{"formula": "N(CH₃)₂ elimination from Mo((CH₃)₃CN)2(N(CH₃)₂)2* to Mo((CH₃)₃CN)2(N(CH₃)₂)* + N(CH₃)₂* on Mo(110) with a CO precoverage of 9.1 per nm²", "case": "cell cross-section 1.75 nm^2", "xc": "RPBE//rev-vdW-DF2", "remark": "it binds differently on the clean surface; the top lies below the separated reactants or products", "difference in gas-referenced transition-state energy between the covered and clean surfaces (covered − clean) [eV]": 1.59}
{"formula": "elementary step Rh(hfac)(CO)₂* → Rh(CF₃C(O)CC(CF₃)O)(CO)₂* + H* on Si-precovered Rh(211) (4.5 Si/nm²)", "case": "1.78 nm² cell, hfac: hexafluoroacetylacetonate", "xc": "rev-vdW-DF2", "remark": "this method missed its lab check on clean surfaces' barriers; it binds differently on the clean surface", "difference in gas-referenced transition-state energy between the covered and clean surfaces (covered − clean) [eV]": 0.07}
{"formula": "dissociation of adsorbed SiH₃N(CH₃)₂ into adsorbed N(CH₃)₂ and SiH₃ on the Si-terminated NbSi₂(101̄2) surface precovered with 13.7 silicon atoms per nm²", "case": "cell cross-section 1.53 nm^2", "xc": "r²SCAN+rVV10//rev-vdW-DF2", "remark": "the same calculation in rev-vdW-DF2 missed its lab check on clean surfaces' barriers; the layer has a lower arrangement that the search missed; the surface itself rearranges; it binds differently on the clean surface", "difference in gas-referenced transition-state energy between the covered and clean surfaces (covered − clean) [eV]": 0.89}
{"formula": "reaction TaBr₅* → TaBr₄* + Br* on Si-terminated TaSi₂(101̄2) precovered with 6.5 Br per nm²", "case": "cell cross-section 1.53 nm^2", "xc": "optB88-vdW//rev-vdW-DF2", "remark": "the same calculation in rev-vdW-DF2 missed its lab check on clean surfaces' barriers; the clean surface was searched harder than the layer; only an estimate, as no saddle converged; it binds differently on the clean surface", "difference in gas-referenced transition-state energy between the covered and clean surfaces (covered − clean) [eV]": 2.64}
{"formula": "decomposition of SiH₂Cl₂* to SiHCl₂* + H* over silicon-terminated Mo₃Si(110) with preadsorbed iodine (5.9 atoms/nm²)", "case": "cell cross-section 1.35 nm^2", "xc": "rev-vdW-DF2", "remark": "this method missed its lab check on clean surfaces' barriers; it binds differently on the clean surface", "difference in gas-referenced transition-state energy between the covered and clean surfaces (covered − clean) [eV]": 2.19}
{"formula": "the reaction Ru(Me-amd)2(CO)2* → Ru(Me-amd)2(CO)* + CO* on Ru(10-15) precovered with 5.9 CO per nm²", "case": "1.69 nm² cell, Me-amd: N,N'-dimethylacetamidinate", "xc": "RPBE//rev-vdW-DF2", "remark": "the saddle has no imaginary mode on a rigid slab", "difference in gas-referenced transition-state energy between the covered and clean surfaces (covered − clean) [eV]": 2.41}
{"formula": "fragmentation of surface-bound AlH(CH₃)₂ into AlH(CH₃) and CH₃ adsorbates on Al-terminated Al₃Ti(110) after preadsorption of 6.4 × 10¹⁴ I atoms/cm²", "case": "cell cross-section 1.4 nm^2", "xc": "optB88-vdW//rev-vdW-DF2", "remark": "the same calculation in rev-vdW-DF2 missed its lab check on clean surfaces' barriers; the layer has a lower arrangement that the search missed; the surface itself rearranges; counts from the reactant's rearranged layer; it binds differently on the clean surface; the clean surface's value is doubtful", "difference in gas-referenced transition-state energy between the covered and clean surfaces (covered − clean) [eV]": 0.97}
{"formula": "reaction H₂* → 2 H* on Si-terminated NiSi₂(111) precovered with 13.0 Si per nm²", "case": "cell cross-section 1.15 nm^2", "xc": "optB88-vdW//rev-vdW-DF2", "remark": "the same calculation in rev-vdW-DF2 missed its lab check on clean surfaces' barriers; the surface itself rearranges; it binds differently on the clean surface", "difference in gas-referenced transition-state energy between the covered and clean surfaces (covered − clean) [eV]": -0.29}
{"formula": "Si₂H₆(ads) → SiH₃SiH₂(ads) + H(ads) over O-precovered (13.4 per nm²) Ru/Si-terminated RuSi(110) of the CsCl type", "case": "cell cross-section 0.97 nm^2", "xc": "RPBE//rev-vdW-DF2", "remark": "the layer has a lower arrangement that the search missed; the saddle has no imaginary mode on a rigid slab; the surface itself rearranges; may include a further rebuilding of the surface; DFT didn't follow the whole path; it binds differently on the clean surface", "difference in gas-referenced transition-state energy between the covered and clean surfaces (covered − clean) [eV]": 2.05}
{"formula": "decomposition of AlH(CH₃)₂* to Al(CH₃)₂* + H* over aluminum-terminated RuAl(100) with preadsorbed oxygen (16.7 atoms/nm²)", "case": "cell cross-section 1.07 nm^2", "xc": "rev-vdW-DF2", "remark": "this method missed its lab check on clean surfaces' barriers; the layer has a lower arrangement that the search missed; the surface itself rearranges; the layer rearranges into a lower form than its reference; only an estimate, as no saddle converged; it binds differently on the clean surface", "difference in gas-referenced transition-state energy between the covered and clean surfaces (covered − clean) [eV]": -1.11}
{"formula": "reaction Si3H8* → SiH3SiH2* + SiH3* on Si-terminated IrSi(011) (axes b < a < c) precovered with 8.9 Cl per nm²", "case": "cell cross-section 1.57 nm^2", "xc": "optB88-vdW//rev-vdW-DF2", "remark": "the same calculation in rev-vdW-DF2 missed its lab check on clean surfaces' barriers; only an estimate, as no saddle converged; it binds differently on the clean surface; the clean surface's value is doubtful", "difference in gas-referenced transition-state energy between the covered and clean surfaces (covered − clean) [eV]": 2.53}
{"formula": "the reaction CH3* → CH2* + H* on Si-terminated PtSi(011) (axes b < a < c) precovered with 15.8 Si per nm²", "case": "1.58 nm² cell", "xc": "r²SCAN+rVV10//rev-vdW-DF2", "remark": "the same calculation in rev-vdW-DF2 missed its lab check on clean surfaces' barriers; the barrier may be too high, as the path starts above the reactants' lowest state; the surface itself rearranges; the search may have missed a lower arrangement of the layer", "difference in gas-referenced transition-state energy between the covered and clean surfaces (covered − clean) [eV]": 0.62}
{"formula": "splitting of surface-bound HCOOH into surface-bound CHOH and O on the iridium (111) surface already carrying 1.2 ethylcyclopentadienyl ligands per square nanometer", "case": "cell cross-section 1.61 nm^2", "xc": "RPBE//rev-vdW-DF2", "remark": "the clean surface's cell may differ in width", "difference in gas-referenced transition-state energy between the covered and clean surfaces (covered − clean) [eV]": 0.03}
{"formula": "surface reaction SiH₃Cl* → SiH₂Cl* + H* over CoSi(100) (Co/Si termination) at a Me-amd coverage of 3.2 per nm²", "case": "1.56 nm² cell, Me-amd: N,N'-dimethylacetamidinate", "xc": "RPBE//rev-vdW-DF2", "remark": "the layer has a lower arrangement that the search missed; the surface itself rearranges; the layer rearranges into a higher form than its reference, and a lower one may exist; the clean surface's cell may differ in width", "difference in gas-referenced transition-state energy between the covered and clean surfaces (covered − clean) [eV]": 1.44}
{"formula": "SiH₂Cl₂* → SiH₂Cl* + Cl* on CoSi₂(111), Si-terminated, 0.7 iPr-DAD nm⁻² precoverage", "case": "1.49 nm² cell, iPr-dad: 1,4-diisopropyl-1,4-diazabutadiene", "xc": "rev-vdW-DF2", "remark": "this method missed its lab check on clean surfaces' barriers; the clean surface was searched harder than the layer; the clean surface's cell may differ in width; it binds differently on the clean surface", "difference in gas-referenced transition-state energy between the covered and clean surfaces (covered − clean) [eV]": -0.30}
{"formula": "reaction Ti(N(CH3)2)2Cl2* + H* → Ti(N(CH3)2)2Cl* + HCl* on Si-terminated C54-TiSi2(111) precovered with 13.9 H per nm²", "case": "cell cross-section 1.36 nm^2", "xc": "r²SCAN+rVV10//rev-vdW-DF2", "remark": "the same calculation in rev-vdW-DF2 missed its lab check on clean surfaces' barriers; the barrier may be too high, as the path starts above the reactants' lowest state; the surface itself rearranges; the layer rearranges into a higher form than its reference, and a lower one may exist; may include a further rebuilding of the surface; it binds differently on the clean surface", "difference in gas-referenced transition-state energy between the covered and clean surfaces (covered − clean) [eV]": 1.59}